Simulation summary

Within r2SCAN, interstitial Au in monoclinic HfO2 [P21/c] (net spin 1 μB at charge +2 and 0 μB at charge +1) (remark: one charge is never the lowest (negative U); such energies were too low in their lab check) is found to have a vertical emission energy if radiative (electron capture at charge +2) of 1.53 eV.
A substitutional Mg impurity at the Si site (MgSi) in α-quartz SiO$_{2}$ [P3$_{2}$21, No. 154] (net magnetization 1 μB (q = -1), 0 μB (q = -2)) was studied in HISS (remark: such values missed their lab check), where its vertical emission energy if radiative (electron capture at charge -1) equals 3.59 eV, its vertical photoionization energy (electron release from charge -2) equals 6.59 eV, its vertical emission energy if radiative (hole capture at charge -2) equals 2.38 eV and its vertical photoionization energy (hole release from charge -1) equals 5.38 eV.
Within r2SCAN, Pt at an interstitial site (Pt$_{i}$) in wurtzite GaN [P6$_{3}$mc, No. 186] (net magnetization 0 μB (q = +4), 1 μB (q = +3)) (remark: one charge is never the lowest (negative U); one charge would lose its carrier to a band; such energies were too low in their lab check) is found to have a vertical emission energy if radiative (electron capture at charge +4) of 1.78 eV and a vertical photoionization energy (hole release from charge +4) of 0.58 eV.
Interstitial Ti in diamond cubic Si [Fd-3m] (net spin 2 μB at charge +2 and 3 μB at charge +1) was studied in HISS (remark: this level is far from its measurements; such values missed their lab check), where its vertical emission energy if radiative (electron capture at charge +2) equals 1.03 eV, its vertical photoionization energy (electron release from charge +1) equals 1.16 eV, its vertical emission energy if radiative (hole capture at charge +1) equals 0.26 eV and its vertical photoionization energy (hole release from charge +2) equals 0.39 eV.
A substitutional Rh impurity at the Si site (RhSi) in 4H-SiC (Si(h) site, total magnetization 2 μ_B (q = -1) and 3 μ_B (q = -2)) was studied in DD-r²SCAN (remark: such values missed their lab check), where its vertical emission energy if radiative (electron capture at charge -1) equals 0.41 eV, its vertical photoionization energy (electron release from charge -2) equals 1.04 eV, its vertical emission energy if radiative (hole capture at charge -2) equals 2.46 eV and its vertical photoionization energy (hole release from charge -1) equals 3.09 eV.
Within HISS, Ir at an interstitial site (Ir$_{i}$) in β-Si$_{3}$N$_{4}$ (net magnetization 1 μB (q = +2), 2 μB (q = +1)) (remark: such values missed their lab check) is found to have a vertical emission energy if radiative (electron capture at charge +2) of 3.46 eV, a vertical photoionization energy (electron release from charge +1) of 5.86 eV, a vertical emission energy if radiative (hole capture at charge +1) of 0.76 eV and a vertical photoionization energy (hole release from charge +2) of 3.17 eV.
A substitutional Cu impurity at the Hf site (CuHf) in ordered Hf$_{0.5}$Zr$_{0.5}$O$_{2}$ [Pc, No. 7] (net magnetization 2 μB (q = -1), 1 μB (q = -2)) was studied in HSE06 (remark: the host also self-traps holes; such energies were too low in their lab check), where its vertical emission energy if radiative (hole capture at charge -2) equals 0.47 eV and its vertical photoionization energy (hole release from charge -1) equals 2.42 eV.
N on Al's site in wurtzite AlN [P63mc] (net spin 0 μB at charge +2 and 1 μB at charge +1) was studied in HISS (remark: a lower electronic state was found; such values missed their lab check), where its vertical emission energy if radiative (electron capture at charge +2) equals 1.86 eV, its vertical photoionization energy (electron release from charge +1) equals 6.34 eV, its vertical emission energy if radiative (hole capture at charge +1) equals 0.28 eV and its vertical photoionization energy (hole release from charge +2) equals 4.76 eV.
A substitutional Ru impurity at the Zr site (RuZr) in monoclinic ZrO$_{2}$ (net magnetization 2 μB (q = 0), 1 μB (q = -1)) was studied in HISS (remark: such values missed their lab check), where its vertical emission energy if radiative (electron capture at charge 0) equals 2.03 eV and its vertical photoionization energy (electron release from charge -1) equals 3.92 eV.
A substitutional Cd impurity at the Al site (CdAl) in α-Al$_{2}$O$_{3}$ (net magnetization 2 μB (q = +1), 1 μB (q = 0)) was studied in DD-r²SCAN (remark: such values missed their lab check), where its vertical emission energy if radiative (electron capture at charge +1) equals 7.43 eV, its vertical photoionization energy (electron release from charge 0) equals 9.46 eV, its vertical emission energy if radiative (hole capture at charge 0) equals 0.69 eV and its vertical photoionization energy (hole release from charge +1) equals 2.72 eV.
Within DD-r²SCAN, a substitutional Y impurity at the Si site (YSi) in zinc blende Si$_{0.5}$Ge$_{0.5}$ (alloy with ordered site occupancy, spin-only moment 1 μ_B at charge state 0, 0 μ_B at charge state -1) (remark: such values missed their lab check) is found to have a vertical emission energy if radiative (electron capture at charge 0) of 0.56 eV, a vertical photoionization energy (electron release from charge -1) of 0.88 eV, a vertical emission energy if radiative (hole capture at charge -1) of 0.22 eV and a vertical photoionization energy (hole release from charge 0) of 0.54 eV.
A substitutional Ag impurity at the Ti site (AgTi) in rutile TiO$_{2}$ (net magnetization 1 μB (q = -2), 0 μB (q = -3)) was studied in HISS (remark: depends on the cell's size; the host also self-traps holes; such values missed their lab check), where its vertical emission energy if radiative (hole capture at charge -3) equals 1.49 eV and its vertical photoionization energy (hole release from charge -2) equals 3.37 eV.
An O vacancy defect (VO) in A-type La$_{2}$O$_{3}$ (O site with 6 La ligands, mean bond length 2.73 Å, net spin moment 1 μB when the charge is +1 and 0 μB when it is 0) was studied in r2SCAN (remark: the host also self-traps holes; such energies were too low in their lab check), where its vertical emission energy if radiative (hole capture at charge 0) equals 2.90 eV and its vertical photoionization energy (hole release from charge +1) equals 4.07 eV.